r2SCAN predicts that Sr2ScPd3Sb4 (strontium scandium palladium antimonide) (#115) has a 3d orbital population per Sc atom (occupied states) of 1.8, an occupied Sc 3d band centre relative to EF of -1.77 eV, a 4d orbital population per Pd atom (occupied states) of 9.4, an occupied Pd 4d band centre relative to EF of -3.06 eV, a 5s orbital population per Sb atom (occupied states) of 1.7 and an occupied Sb 5s band centre relative to EF of -9.53 eV.

r2SCAN predicts that NaMnRhSe3 (Cmcm) has a nearest-neighbour bond length d(Mn–Se) of 2.43 angstrom, a nearest-neighbour bond length d(Rh–Se) of 2.58 angstrom and a nearest-neighbour bond length d(Na–Se) of 3.03 angstrom.

r2SCAN predicts that LaPaPt2Ge2 (lanthanum protactinium platinum germanide) (#164) has a wavelength of the reflectance dip of 580 nm and a reflectivity at the bottom of the spectral dip of 41 %.

r2SCAN predicts that the Sc-Ag-Zn compound Sc3AgZn8 (#156) has an E_form of -0.33 eV atom⁻¹.

r²SCAN shifted to the HSE06 gap predicts that Cs2(AsF6)F2 (#12) has a refractive index n along [010] at λ = 589 nm of 1.36, a refractive index at 589 nm in a direction 20° from the a axis of 1.37 and a n (λ = 589 nm, E at 43° to c) of 1.49.

r2SCAN gives Y4IrPd3 (Pmm2) a 4d-projected local density of states at the Fermi level per eV per yttrium atom of 0.84, a 4d-projected local density of states at the Fermi level per eV per palladium atom of 0.11 and a 5d-projected local density of states at the Fermi level per eV per iridium atom of 0.30.

r2SCAN predicts that the Sr-Rh-Ga compound SrRh2Ga5 (#71) has an interband contribution to ε2 at 0.5 eV of 49, an interband contribution to ε2 at 0.75 eV of 46, an interband contribution to ε2 at 1 eV of 40, an interband contribution to ε2 at 1.25 eV of 27, an interband contribution to ε2 at 1.5 eV of 23 and an interband contribution to ε2 at 2 eV of 16.

r2SCAN predicts that VMoB4 (Immm) has a NN B–B separation of 1.74 angstrom, a nearest-neighbour bond length d(Mo–B) of 2.33 angstrom and a nearest-neighbour bond length d(V–B) of 2.33 angstrom.

r2SCAN predicts that HfZr7 (Immm) has a resistivity × MFP, worst axis of 19.1 ×10⁻¹⁶ Ω m².

r2SCAN gives Ru2Zn3 (P4132) a real part of the dielectric constant at a wavelength of 633 nm of 8.7 and a dielectric loss factor ε″ at 633 nm wavelength of 32.

r²SCAN+rVV10 gives Ra4SeS3 (Cmmm) an atomic volume of 36.6 Å^3/atom.

r2SCAN gives Nb4InSnC2 (niobium indium tin carbide) (#187) a 4d orbital population per Nb atom (occupied states) of 4.1, an occupied Nb 4d band centre relative to EF of -3.18 eV, a 5s orbital population per In atom (occupied states) of 1.1, an occupied In 5s band centre relative to EF of -5.92 eV, a 5p orbital population per In atom (occupied states) of 2.1 and an occupied In 5p band centre relative to EF of -3.16 eV.